Simulation summary

formula, space group, theory, electronic permittivity by r2SCAN
LaAgZnAs2, P3m1, r²SCAN, 16.54